With r2SCAN+rVV10, we obtain for strontium zinc tin selenide (SrZnSnSe4) (Fdd2, No. 43) a net moment of 0.00 μB per atom. Calculations on lithium praseodymium niobium oxide (LiPr2NbO6) (P21/c, No. 14) with DFT (r2SCAN) (remark: 4f moments left out) yield a net moment of 0.00 μB per atom. Calculations on Zn2SeS (P-4m2, No. 115) with DFT (r2SCAN) yield a calculated band gap of 2.16 eV. Calculations on a neutral Zn vacancy in BaIrZn3 (Imma) (Zn-rich) with DFT (r2SCAN) yield a defect formation energy of 1.66 eV. With band alignment in G0W0 (on r2SCAN's bands), we obtain for the (001) surface of LiBiO2 (P4/nmm) (remark: the crystal distorts in a learned potential) an ionisation energy by G0W0 of 5.02 eV and an electron affinity by G0W0 of 3.38 eV. Calculations on silver zirconium fluoride (Ag3Zr2F14) (P-1, No. 2) with DFT (r2SCAN) yield a volume of 14.9 Å³ per atom. With r2SCAN+rVV10, we obtain for Pb27Ti2TaO33 (P1) an energy of formation of -1.56 eV per atom. With r2SCAN+rVV10, we obtain for SrZnGe2 (Cmcm) an energy of formation of -0.45 eV per atom. With derived from HSE06, and from the study of doping limits (r2SCAN+rVV10, against HSE06's band edges), we obtain for CdAsP (I212121) a span between the two doping limits of 1.51 eV. Calculations on beryllium iron selenide (Be35FeSe36) (P1, No. 1) with DFT (r2SCAN) yield a volume of 18.4 Å³ per atom. Calculations on Zn3TeSe2 (Cc, No. 9) with QSGW with the vertex yield a band gap by QSGW with the vertex of 2.77 eV and a least direct gap by QSGW with the vertex of 2.77 eV. Calculations on Mg2TeSe (R3m) with DD-r2SCANH with spin-orbit coupling yield a calculated band gap of 3.16 eV.